First-principles data

Cu2SnBi in #187 by r2SCAN (remark: doubtful) => average v_F 8.960 10⁵ m/s
NaTlZn2F6 in Pmm2, at 7.5 GPa by HSE06@PBE => theoretical E_gap 5.29 eV